interstitial oxygen near the SiO2-on-Si0.75Ge0.25(110) interface, Si0.75Ge0.25 strained to Si, 8.7 Å into the Si0.75Ge0.25 from interface 1, bonded to 2 Si at charge 0 by HISS (remark: one site in one model; shallow levels aren't counted) → stable charge across the gap of Si0.75Ge0.25 0.00 e